Computed values

formula, space group, system, method, remark, calculated electronic band gap [eV], observed
Pb4Mn4PAs3, Pmm2, on the lattice of Na4Mn4PAs3, DFT-PBE, -, 0.00, -
Ga2AlAs2Sb, I-4m2, -, DFT-HSE06, -, 0.91, -
Fe4Co, R-3m, -3.6% biaxial strain in the (0001) plane, DFT (LDA), doubtful, 0.00, -
Ga2Al2SbAs3, Amm2, "+1.5% uniaxial strain along [010], other dimensions held", DFT-PBEsol, -, 0.21, -
CuInTe2, I-42d, -, vdW-DF-C09, doubtful: so small a gap may close between the k-points, 0.06, "band gap 0.95 eV (chalcopyrite, 298 K)"
La2AsO2, I4/mmm, -, WC, -, 0.00, -
Rb2Sn2O5, P4/mmm, +2.4% uniaxial strain along [100], DFT-PBEsol, -, 0.00, -
In2YAlN4, I-4, -, DFT-HSE06, -, 2.24, -
SiGe, P-6m2, +1% uniaxial strain along [11-20], GW (G0W0 from PBE), -, 0.70, "Si0.5Ge0.5 (alloy, amorphous): optical gap 1.45 eV (film, hydrogenated a-Si,Ge:H, about 50 at.% Ge, glow discharge, Tauc plot)"
BiAs3Se2Te4, Imm2, -, SCAN, -, 0.00, -
TiReS4, P-6m2, at 6 GPa, rev-vdW-DF2, -, 0.00, -
Ni5Ge3, C2/c, -1% uniaxial strain along [001], DFT-PBEsol, -, 0.00, -